First-principles data

We ran PBE on Al₂NbCs₃C₃ (P-62m, No. 189) and found that its cell parameter a is 6.182 Å, its c lattice constant is 6.235 Å, its density is 4.680 g/cm³, its average nearest-neighbor distance is 2.557 Å and its shortest interatomic distance d_min is 2.045 Å.